[r2SCAN] (100) RhSbO4 surface (I4_1md, No. 109), outermost layer O, subsurface RhSbO2: outer atoms move out from slab middle (O) = 0.00 Å
[r2SCAN] (110) Ca3Ni4Si4 surface (I-43m, No. 217), outermost layer a half-occupied layer of Ca, subsurface Si: outer atoms move out from slab middle (Ca) = -0.14 Å
[r2SCAN+rVV10] (010) BaYCuSe3 surface (Cmcm, No. 63), outermost layer Ba, subsurface 2 Se: outer atoms move out from slab middle (Ba) = -0.56 Å
[r2SCAN] YbRh2Ge2 (I4/mmm), (101) surface, ending in half a plane of Yb over Rh: outer atoms move out from slab middle (Yb) = -0.30 Å
[r2SCAN] LaScCu2Si2 (P-3m1), (10-10) surface, ending in CuSi over LaSc: outer atoms move out from slab middle (Cu) = -0.21 Å, outer atoms move out from slab middle (Si) = -0.10 Å
[r2SCAN] (001) Ti3W surface (P2_1/m, No. 11), outermost layer Ti, subsurface Ti and TiW: outer atoms move out from slab middle (Ti) = -0.15 Å
[r2SCAN] (100) Mg8ZnGa2 surface (C2/m, No. 12), outermost layer Mg, subsurface Ga, Mg and Mg: outer atoms move out from slab middle (Mg) = -0.25 Å
[r2SCAN] (11-1) SrTiO3 surface (P2_1/m, No. 11), outermost layer O, subsurface 2 O: outer atoms move out from slab middle (O) = -0.14 Å
[r2SCAN] (101) Ce2NiGa10 surface (I4/mmm, No. 139), outermost layer Ga, subsurface Ga, Ga, Ga and Ce: outer atoms move out from slab middle (Ga) = -0.23 Å
[r2SCAN+rVV10] (111) CeSb2 surface (Cmce, No. 64), outermost layer Sb, subsurface Sb and Sb: outer atoms move out from slab middle (Sb) = -0.68 Å
[r2SCAN+rVV10] (11-1) SnMoO2 surface (C2/m, No. 12), outermost layer O, subsurface SnMo: outer atoms move out from slab middle (O) = -0.47 Å
[r2SCAN] (10-11) SrZn2P2 surface (P-3m1, No. 164), outermost layer Zn, subsurface P: outer atoms move out from slab middle (Zn) = -0.57 Å
[r2SCAN] (0001) Zr3ON surface (R-3, No. 148), outermost layer O, subsurface 3 Zr: outer atoms move out from slab middle (O) = -0.32 Å
[r2SCAN] (10-10) Pr2O2Se surface (P-3m1, No. 164), outermost layer a half-occupied layer of Se, subsurface PrO: outer atoms move out from slab middle (Se) = 0.12 Å
[r2SCAN] anhydrite (CaSO4) (Cmcm), (001) surface, ending in O over CaSO2: outer atoms move out from slab middle (O) = 0.00 Å
[r2SCAN] (0001) Bi2(SO4)3 surface (R-3, No. 148), outermost layer Bi, subsurface 3 O: outer atoms move out from slab middle (Bi) = -0.91 Å